Computed values

According to LAK on r2SCAN geometries, an O atom (bonded to 4 In at 2.06 to 2.23 Å) in amorphous In-Zn oxide (In:Zn = 2:1) (defect-free, quenched sample 1) (remark: such values missed their lab check; a learned potential made the glass) has a quadrupole coupling C_Q of ¹⁷O of -2.20 MHz.

At the r2SCAN level, an O atom (bonded to 1 In, 1 Ga and 1 Zn; 2.91 Å from the defect) at interstitial H (charge -1; as H on metal; nearest metals Ga at 1.5 Å, Ga at 2.3 Å, Zn at 2.5 Å, Zn at 3.0 Å and Ga at 3.1 Å) in amorphous In-Ga-Zn oxide (In:Ga:Zn = 1:1:4) (remark: such values missed their lab check; a learned potential made the glass; usually not the lowest form at this charge) shows a quadrupole coupling C_Q of ¹⁷O of 5.81 MHz and a field-gradient asymmetry η of 0.18.

At the LAK on r2SCAN geometries level, an O atom (bonded to 3 In and 1 Ga; 2.55 Å from the defect) at interstitial H (charge -1; as H on metal; nearest metals In at 1.9 Å, Zn at 2.1 Å, Ga at 2.1 Å, Zn at 2.3 Å and In at 3.1 Å) in amorphous InGaZnO4 (remark: such values missed their lab check; a learned potential made the glass; usually not the lowest form at this charge) shows a quadrupole coupling C_Q of ¹⁷O of 1.60 MHz.

At the HSE06 on r2SCAN geometries level, an O atom (bonded to 2 In and 1 Ga at 1.80 to 2.15 Å) (the higher in coupling of 2 such) in amorphous phase of In-Ga-Zn-O with 2:1:1 cation stoichiometry (defect-free, melt-quenched sample 3) (remark: such values missed their lab check; a learned potential made the glass) shows a quadrupole coupling C_Q of ¹⁷O of 5.88 MHz.

At the r2SCAN level, an O atom (bonded to 4 In; 3.20 Å from the defect) at an O vacancy (charge 0; the missing O was bonded to 3 In and 1 Ga; nearest metals In at 1.9 Å, In at 2.2 Å, In at 2.5 Å, Ga at 3.1 Å and Ga at 3.5 Å) in a-InGaO (In:Ga = 3:1) (remark: such values missed their lab check; a learned potential made the glass; it may ionize in a larger cell; includes a lasting rearrangement of the glass) shows a quadrupole coupling C_Q of ¹⁷O of -2.81 MHz and a field-gradient asymmetry η of 0.27.

According to LAK on r2SCAN geometries, an O atom (bonded to 2 In and 2 Zn; 3.39 Å from the defect) at interstitial H (charge -1; as H on metal; nearest metals Zn at 1.8 Å, Zn at 1.9 Å, In at 2.1 Å, Zn at 2.9 Å and Zn at 3.0 Å) in a-InZnO (In:Zn = 1:3) (remark: such values missed their lab check; a learned potential made the glass; usually not the lowest form at this charge) has a quadrupole coupling C_Q of ¹⁷O of 2.08 MHz.

At the LAK on r2SCAN geometries level, an O atom (bonded to 1 In and 3 Zn; 3.29 Å from the defect) at an O vacancy (charge 0; the missing O was bonded to 3 In and 1 Zn; nearest metals In at 1.2 Å, Zn at 2.1 Å, In at 2.3 Å, In at 3.1 Å and In at 3.2 Å) in a-InZnO (In:Zn = 1:2) (remark: such values missed their lab check; a learned potential made the glass; the structure isn't a minimum in HSE06) shows a quadrupole coupling C_Q of ¹⁷O of 1.10 MHz.

At the HSE06 on r2SCAN geometries level, an O atom (bonded to 1 In, 1 Ga and 1 Zn; 3.94 Å from the defect) at an O vacancy holding one H (charge -1; as H on metal; the missing O was bonded to 3 In and 1 Ga; nearest metals In at 2.2 Å, In at 2.2 Å, Ga at 2.6 Å, In at 2.9 Å and In at 3.0 Å) in amorphous phase of In-Ga-Zn-O with 4:1:1 cation stoichiometry (remark: such values missed their lab check; a learned potential made the glass; metals trap two of the electrons, and in HSE06 such forms are almost never as stable as charge +1; includes a lasting rearrangement of the glass) shows a quadrupole coupling C_Q of ¹⁷O of 5.07 MHz.

According to r2SCAN, an O atom (bonded to 4 Ga; 3.03 Å from the defect) at interstitial H (charge +1; as a hydroxyl; nearest metals Ga at 2.3 Å, Ga at 2.6 Å, Ga at 2.6 Å, Ga at 2.7 Å and Ga at 2.9 Å) in a-InGaO (In:Ga = 1:5) (remark: such values missed their lab check; a learned potential made the glass) has a quadrupole coupling C_Q of ¹⁷O of -1.57 MHz and a field-gradient asymmetry η of 0.74.

According to LAK on r2SCAN geometries, an O atom (bonded to 2 In and 2 Zn; 3.18 Å from the defect) at an O vacancy holding one H (charge -1; as H on metal; the missing O was bonded to 3 In and 1 Zn; nearest metals Zn at 1.7 Å, In at 2.1 Å, In at 2.4 Å, In at 2.5 Å and In at 3.5 Å) in amorphous phase of In-Ga-Zn-O with 3:1:2 cation stoichiometry (remark: such values missed their lab check; a learned potential made the glass; it may ionize in a larger cell; metals trap two of the electrons, and in HSE06 such forms are almost never as stable as charge +1; the sign means little, as η is near 1) has a quadrupole coupling C_Q of ¹⁷O of -1.39 MHz.

At the HSE06 on r2SCAN geometries level, an O atom (bonded to 2 In and 1 Zn; to 2 In and 2 Zn without the defect; 2.60 Å from the defect) at interstitial H (charge -1; as a hydroxyl; nearest metals Zn at 2.3 Å, Zn at 2.4 Å, In at 2.5 Å, Zn at 2.8 Å and Zn at 3.1 Å) in amorphous phase of In-Ga-Zn-O with 1:1:2 cation stoichiometry (remark: such values missed their lab check; a learned potential made the glass; metals trap two of the electrons, and in HSE06 such forms are almost never as stable as charge +1; the sign means little, as η is near 1) shows a quadrupole coupling C_Q of ¹⁷O of -4.08 MHz.

According to r2SCAN, an O atom (bonded to 2 In and 2 Ga; 2.72 Å from the defect) at an O vacancy (charge 0; the missing O was bonded to 1 In and 2 Ga; nearest metals Ga at 1.7 Å, Ga at 1.7 Å, In at 2.5 Å, In at 2.9 Å and Ga at 3.2 Å) in a-InGaO (In:Ga = 1:1) (remark: such values missed their lab check; a learned potential made the glass) has a quadrupole coupling C_Q of ¹⁷O of -0.91 MHz and a field-gradient asymmetry η of 0.59.

According to HSE06 on r2SCAN geometries, an O atom (bonded to 3 In; 3.81 Å from the defect) at an O vacancy (charge +2; the missing O was bonded to 4 In; nearest metals In at 2.3 Å, In at 2.4 Å, In at 2.5 Å, In at 2.6 Å and In at 3.6 Å) in amorphous phase of In-Ga-Zn-O with 3:1:1 cation stoichiometry (remark: such values missed their lab check; a learned potential made the glass) has a quadrupole coupling C_Q of ¹⁷O of -4.66 MHz.

At the HSE06 on r2SCAN geometries level, an O atom (of a hydroxyl; neighbours Zn at 2.00 Å (which has 4 O), Zn at 2.07 Å (4 O), In at 2.22 Å (5 O); H at 0.983 Å; 0.98 Å from the defect) at an O vacancy holding two H (charge +2; as one H on metal and a hydroxyl; the missing O was bonded to 1 In and 3 Zn; nearest metals Zn at 1.9 Å, Zn at 2.2 Å, In at 2.3 Å, Zn at 2.8 Å and Zn at 3.1 Å) in amorphous In-Zn oxide (In:Zn = 1:5) (remark: such values missed their lab check; a learned potential made the glass) shows a quadrupole coupling C_Q of ¹⁷O of -4.70 MHz and a field-gradient asymmetry η of 0.49.

At the HSE06 on r2SCAN geometries level, an O atom (bonded to 3 In and 1 Ga at 1.88 to 2.27 Å) in amorphous In-Ga-Zn oxide (In:Ga:Zn = 3:2:1) (defect-free, quenched sample 1) (remark: such values missed their lab check; a learned potential made the glass; the sign means little, as η is near 1) shows a quadrupole coupling C_Q of ¹⁷O of 1.92 MHz.

According to r2SCAN, an O atom (bonded to 2 In and 1 Zn; 3.04 Å from the defect) at an O vacancy (charge 0; the missing O was bonded to 1 Ga and 3 Zn; nearest metals Zn at 1.5 Å, Zn at 1.6 Å, Zn at 1.6 Å, Ga at 2.7 Å and In at 3.5 Å) in amorphous In-Ga-Zn oxide (In:Ga:Zn = 1:2:1) (remark: such values missed their lab check; a learned potential made the glass) has a quadrupole coupling C_Q of ¹⁷O of 6.03 MHz and a field-gradient asymmetry η of 0.33.

According to HSE06 on r2SCAN geometries, an O atom (bonded to 3 In; 1.92 Å from the defect) at interstitial H (charge -1; as a hydroxyl; nearest metals Ga at 2.4 Å, In at 2.8 Å, In at 3.0 Å, In at 3.1 Å and In at 3.1 Å) in amorphous phase of In-Ga-Zn-O with 10:1:1 cation stoichiometry (remark: such values missed their lab check; a learned potential made the glass; metals trap two of the electrons, and in HSE06 such forms are almost never as stable as charge +1; includes a lasting rearrangement of the glass) has a quadrupole coupling C_Q of ¹⁷O of 3.91 MHz.

At the LAK on r2SCAN geometries level, an O atom (bonded to 3 In and 1 Zn; 2.79 Å from the defect) at an O vacancy holding one H (charge +1; as H on metal; the missing O was bonded to 3 In and 1 Zn; nearest metals Zn at 1.9 Å, In at 2.2 Å, In at 2.6 Å, In at 2.7 Å and Zn at 2.7 Å) in a-InZnO (In:Zn = 1:1) (remark: such values missed their lab check; a learned potential made the glass) shows a quadrupole coupling C_Q of ¹⁷O of 2.75 MHz.

At the r2SCAN level, an O atom (bonded to 2 In, 1 Ga and 1 Zn; 2.78 Å from the defect) at an O vacancy (charge 0; the missing O was bonded to 1 In, 1 Ga and 2 Zn; nearest metals Zn at 1.5 Å, Ga at 1.7 Å, In at 1.9 Å, Zn at 2.6 Å and Zn at 3.6 Å) in amorphous phase of In-Ga-Zn-O with 2:1:2 cation stoichiometry (remark: such values missed their lab check; a learned potential made the glass) shows a quadrupole coupling C_Q of ¹⁷O of -3.74 MHz and a field-gradient asymmetry η of 0.49.

At the HSE06 on r2SCAN geometries level, an O atom (bonded to 1 In and 2 Ga; to 1 In, 2 Ga and 1 Zn without the defect; 3.48 Å from the defect) at interstitial H (charge +1; as a hydroxyl; nearest metals In at 2.4 Å, Ga at 2.5 Å, Ga at 2.6 Å, Ga at 2.8 Å and Ga at 3.0 Å) in amorphous phase of In-Ga-Zn-O with 1:4:1 cation stoichiometry (remark: such values missed their lab check; a learned potential made the glass) shows a quadrupole coupling C_Q of ¹⁷O of 5.63 MHz.

According to HSE06 on r2SCAN geometries, an O atom (bonded to 3 Ga; 3.80 Å from the defect) at an O vacancy (charge 0; the missing O was bonded to 3 Ga; nearest metals Ga at 1.5 Å, Ga at 1.6 Å, Ga at 2.2 Å, Ga at 3.4 Å and Ga at 3.5 Å) in am-Ga2O3 (remark: such values missed their lab check; a learned potential made the glass) has a quadrupole coupling C_Q of ¹⁷O of 5.46 MHz.

At the LAK on r2SCAN geometries level, an O atom (bonded to 1 In and 2 Ga; 3.81 Å from the defect) at an O vacancy holding one H (charge +1; as H on metal; the missing O was bonded to 1 In, 1 Ga and 1 Zn; nearest metals Zn at 1.8 Å, In at 2.2 Å, Ga at 2.7 Å, Zn at 3.3 Å and Zn at 3.7 Å) in amorphous phase of In-Ga-Zn-O with 1:3:2 cation stoichiometry (remark: such values missed their lab check; a learned potential made the glass) shows a quadrupole coupling C_Q of ¹⁷O of 5.60 MHz.

At the HSE06 on r2SCAN geometries level, an O atom (bonded to 4 In; 3.51 Å from the defect) at interstitial H (charge -1; as H on metal; nearest metals In at 1.8 Å, In at 2.2 Å, In at 2.8 Å, In at 3.4 Å and In at 3.5 Å) in am-In2O3 (remark: such values missed their lab check; a learned potential made the glass; usually not the lowest form at this charge) shows a quadrupole coupling C_Q of ¹⁷O of 3.59 MHz.

According to r2SCAN, an O atom (bonded to 1 Ga and 3 Zn; 2.75 Å from the defect) at interstitial H (charge -1; as a hydroxyl; nearest metals Ga at 2.4 Å, Zn at 2.5 Å, Zn at 2.6 Å, Zn at 2.7 Å and Ga at 2.9 Å) in amorphous phase of In-Ga-Zn-O with 1:3:6 cation stoichiometry (remark: such values missed their lab check; a learned potential made the glass; metals trap two of the electrons, and in HSE06 such forms are almost never as stable as charge +1; includes a lasting rearrangement of the glass) has a quadrupole coupling C_Q of ¹⁷O of -3.22 MHz and a field-gradient asymmetry η of 0.83.